formula, space group, method, heat of formation [eV atom⁻¹], measured
quartz (O2Si), "P3_221, No. 154", DFT (LDA), -3.02, "formation enthalpy -911 kJ/mol (α quartz, 298.15 K)"
NbP2Ta, "Pmm2, No. 25", PET-OMat-S (machine-learned potential), -0.96, -